{"formula": "orthorhombic SrPdIn", "sg": "Pnma", "case": "r2SCAN structure, axes b < a < c", "xc": "GGA-PBEsol", "product ρλ of resistivity and mean free path (constant mean free path, along a) [×10⁻¹⁶ Ω m²]": 23.3, "product ρλ of resistivity and mean free path (constant mean free path, along b) [×10⁻¹⁶ Ω m²]": 12.0, "product ρλ of resistivity and mean free path (constant mean free path, along c) [×10⁻¹⁶ Ω m²]": 30.2, "product ρλ of resistivity and mean free path (constant mean free path, from the conductivity's mean over directions) [×10⁻¹⁶ Ω m²]": 18.9}
{"formula": "orthorhombic LaCoAl4", "sg": "Pmma", "case": "r2SCAN structure, axes b < c < a", "xc": "r2SCAN with spin–orbit coupling", "product ρλ of resistivity and mean free path (constant mean free path, along a) [×10⁻¹⁶ Ω m²]": 59.1, "product ρλ of resistivity and mean free path (constant mean free path, along b) [×10⁻¹⁶ Ω m²]": 76.8, "product ρλ of resistivity and mean free path (constant mean free path, along c) [×10⁻¹⁶ Ω m²]": 56.2, "product ρλ of resistivity and mean free path (constant mean free path, from the conductivity's mean over directions) [×10⁻¹⁶ Ω m²]": 62.8}
{"formula": "B20 PdAl", "case": "r2SCAN structure", "xc": "r2SCAN with spin–orbit coupling", "product ρλ of resistivity and mean free path (constant mean free path) [×10⁻¹⁶ Ω m²]": 18.6}
{"formula": "Ti2GaC MAX phase", "sg": "P6_3/mmc", "case": "r2SCAN structure", "xc": "LAK", "product ρλ of resistivity and mean free path (constant mean free path, along a) [×10⁻¹⁶ Ω m²]": 12.5, "product ρλ of resistivity and mean free path (constant mean free path, along c) [×10⁻¹⁶ Ω m²]": 49.7, "product ρλ of resistivity and mean free path (constant mean free path, from the conductivity's mean over directions) [×10⁻¹⁶ Ω m²]": 16.6}
{"formula": "LuOs3B2", "sg": "P6/mmm", "case": "r2SCAN structure", "xc": "HSE", "product ρλ of resistivity and mean free path (constant mean free path, along a) [×10⁻¹⁶ Ω m²]": 13.8, "product ρλ of resistivity and mean free path (constant mean free path, along c) [×10⁻¹⁶ Ω m²]": 9.33, "product ρλ of resistivity and mean free path (constant mean free path, from the conductivity's mean over directions) [×10⁻¹⁶ Ω m²]": 11.9}
{"formula": "tetragonal LaB2C2", "sg": "P4/mbm", "case": "r2SCAN structure", "xc": "r2SCAN with spin–orbit coupling", "product ρλ of resistivity and mean free path (constant mean free path, along a) [×10⁻¹⁶ Ω m²]": 14.6, "product ρλ of resistivity and mean free path (constant mean free path, along c) [×10⁻¹⁶ Ω m²]": 27.3, "product ρλ of resistivity and mean free path (constant mean free path, from the conductivity's mean over directions) [×10⁻¹⁶ Ω m²]": 17.3}
{"formula": "orthorhombic Sr2Pt2Cd", "sg": "Immm", "case": "r2SCAN structure, axes a < b < c", "xc": "GGA-PBEsol", "product ρλ of resistivity and mean free path (constant mean free path, along a) [×10⁻¹⁶ Ω m²]": 13.3, "product ρλ of resistivity and mean free path (constant mean free path, along b) [×10⁻¹⁶ Ω m²]": 14.5, "product ρλ of resistivity and mean free path (constant mean free path, along c) [×10⁻¹⁶ Ω m²]": 23.9, "product ρλ of resistivity and mean free path (constant mean free path, from the conductivity's mean over directions) [×10⁻¹⁶ Ω m²]": 16.2}
{"formula": "Mn5Si3-type Zr5Si3", "sg": "P63/mcm", "case": "r2SCAN structure", "xc": "HSE", "product ρλ of resistivity and mean free path (constant mean free path, along a) [×10⁻¹⁶ Ω m²]": 34.0, "product ρλ of resistivity and mean free path (constant mean free path, along c) [×10⁻¹⁶ Ω m²]": 20.3, "product ρλ of resistivity and mean free path (constant mean free path, from the conductivity's mean over directions) [×10⁻¹⁶ Ω m²]": 27.8}
{"formula": "cubic Li2RhAl", "sg": "F-43m", "xc": "LAK", "remark": "not checked against measurements", "product ρλ of resistivity and mean free path (constant mean free path) [×10⁻¹⁶ Ω m²]": 9.50}
{"formula": "tetragonal HfCd", "sg": "P4/nmm", "case": "r2SCAN structure", "xc": "r²SCAN", "product ρλ of resistivity and mean free path (constant mean free path, along a) [×10⁻¹⁶ Ω m²]": 14.2, "product ρλ of resistivity and mean free path (constant mean free path, along c) [×10⁻¹⁶ Ω m²]": 18.5, "product ρλ of resistivity and mean free path (constant mean free path, from the conductivity's mean over directions) [×10⁻¹⁶ Ω m²]": 15.4}
{"formula": "orthorhombic Rb5Cd2Tl11", "sg": "Amm2", "case": "r2SCAN structure, axes a < c < b", "xc": "r²SCAN", "product ρλ of resistivity and mean free path (constant mean free path, along a) [×10⁻¹⁶ Ω m²]": 23.0, "product ρλ of resistivity and mean free path (constant mean free path, along b) [×10⁻¹⁶ Ω m²]": 266, "product ρλ of resistivity and mean free path (constant mean free path, along c) [×10⁻¹⁶ Ω m²]": 544, "product ρλ of resistivity and mean free path (constant mean free path, from the conductivity's mean over directions) [×10⁻¹⁶ Ω m²]": 61.1}
{"formula": "orthorhombic La2Sn5", "sg": "Cmmm", "case": "r2SCAN structure, axes a < c < b", "xc": "GGA-PBEsol", "product ρλ of resistivity and mean free path (constant mean free path, along a) [×10⁻¹⁶ Ω m²]": 21.1, "product ρλ of resistivity and mean free path (constant mean free path, along b) [×10⁻¹⁶ Ω m²]": 40.6, "product ρλ of resistivity and mean free path (constant mean free path, along c) [×10⁻¹⁶ Ω m²]": 23.0, "product ρλ of resistivity and mean free path (constant mean free path, from the conductivity's mean over directions) [×10⁻¹⁶ Ω m²]": 26.0}
{"formula": "cubic Ti2Rh6B", "sg": "Fm-3m", "case": "r2SCAN structure", "xc": "r²SCAN", "product ρλ of resistivity and mean free path (constant mean free path) [×10⁻¹⁶ Ω m²]": 10.9}
{"formula": "Heusler LiRhGa2", "xc": "TASK", "remark": "not checked against measurements", "product ρλ of resistivity and mean free path (constant mean free path) [×10⁻¹⁶ Ω m²]": 8.23}
{"formula": "CsCl-type RuGa", "xc": "GGA-PBEsol", "remark": "not checked against measurements", "product ρλ of resistivity and mean free path (constant mean free path) [×10⁻¹⁶ Ω m²]": 5.69}
{"formula": "hexagonal NbSi2", "xc": "LAK", "remark": "not checked against measurements", "product ρλ of resistivity and mean free path (constant mean free path, along a) [×10⁻¹⁶ Ω m²]": 20.0, "product ρλ of resistivity and mean free path (constant mean free path, along c) [×10⁻¹⁶ Ω m²]": 20.5, "product ρλ of resistivity and mean free path (constant mean free path, averaged over directions) [×10⁻¹⁶ Ω m²]": 20.2}
{"formula": "orthorhombic TiNiGe", "sg": "Pnma", "case": "r2SCAN structure, axes b < a < c", "xc": "LAK", "product ρλ of resistivity and mean free path (constant mean free path, along a) [×10⁻¹⁶ Ω m²]": 192, "product ρλ of resistivity and mean free path (constant mean free path, along b) [×10⁻¹⁶ Ω m²]": 82.2, "product ρλ of resistivity and mean free path (constant mean free path, along c) [×10⁻¹⁶ Ω m²]": 140, "product ρλ of resistivity and mean free path (constant mean free path, from the conductivity's mean over directions) [×10⁻¹⁶ Ω m²]": 122}
{"formula": "B2 YCd", "sg": "Pm-3m", "case": "r2SCAN structure", "xc": "GGA-PBEsol", "product ρλ of resistivity and mean free path (constant mean free path) [×10⁻¹⁶ Ω m²]": 12.5}
{"formula": "orthorhombic Zr3Rh5", "sg": "Cmcm", "case": "r2SCAN structure, axes b < c < a", "xc": "r²SCAN", "product ρλ of resistivity and mean free path (constant mean free path, along a) [×10⁻¹⁶ Ω m²]": 22.5, "product ρλ of resistivity and mean free path (constant mean free path, along b) [×10⁻¹⁶ Ω m²]": 26.9, "product ρλ of resistivity and mean free path (constant mean free path, along c) [×10⁻¹⁶ Ω m²]": 27.4, "product ρλ of resistivity and mean free path (constant mean free path, from the conductivity's mean over directions) [×10⁻¹⁶ Ω m²]": 25.4}
{"formula": "trigonal IrTe2", "case": "r2SCAN structure", "xc": "r²SCAN", "remark": "without dispersion, so weakly bound layers or chains may lie too far apart", "product ρλ of resistivity and mean free path (constant mean free path, along a) [×10⁻¹⁶ Ω m²]": 11.8, "product ρλ of resistivity and mean free path (constant mean free path, along c) [×10⁻¹⁶ Ω m²]": 23.2, "product ρλ of resistivity and mean free path (constant mean free path, from the conductivity's mean over directions) [×10⁻¹⁶ Ω m²]": 14.1}
{"formula": "tetragonal Zr2Au2In", "sg": "P4/mbm", "case": "r2SCAN structure", "xc": "LAK", "product ρλ of resistivity and mean free path (constant mean free path, along a) [×10⁻¹⁶ Ω m²]": 27.0, "product ρλ of resistivity and mean free path (constant mean free path, along c) [×10⁻¹⁶ Ω m²]": 12.0, "product ρλ of resistivity and mean free path (constant mean free path, from the conductivity's mean over directions) [×10⁻¹⁶ Ω m²]": 19.0}
{"formula": "ZrRuSi", "sg": "P-62m", "case": "r2SCAN structure", "xc": "LAK", "product ρλ of resistivity and mean free path (constant mean free path, along a) [×10⁻¹⁶ Ω m²]": 43.5, "product ρλ of resistivity and mean free path (constant mean free path, along c) [×10⁻¹⁶ Ω m²]": 6.57, "product ρλ of resistivity and mean free path (constant mean free path, from the conductivity's mean over directions) [×10⁻¹⁶ Ω m²]": 15.1}
{"formula": "hexagonal Ba5Al5Pb", "sg": "P-6m2", "case": "r2SCAN structure", "xc": "GGA-PBEsol", "product ρλ of resistivity and mean free path (constant mean free path, along a) [×10⁻¹⁶ Ω m²]": 44.7, "product ρλ of resistivity and mean free path (constant mean free path, along c) [×10⁻¹⁶ Ω m²]": 36.3, "product ρλ of resistivity and mean free path (constant mean free path, from the conductivity's mean over directions) [×10⁻¹⁶ Ω m²]": 41.5}
{"formula": "hexagonal YIr3B2", "sg": "P6/mmm", "case": "r2SCAN structure", "xc": "LAK", "product ρλ of resistivity and mean free path (constant mean free path, along a) [×10⁻¹⁶ Ω m²]": 24.5, "product ρλ of resistivity and mean free path (constant mean free path, along c) [×10⁻¹⁶ Ω m²]": 10.1, "product ρλ of resistivity and mean free path (constant mean free path, from the conductivity's mean over directions) [×10⁻¹⁶ Ω m²]": 16.6}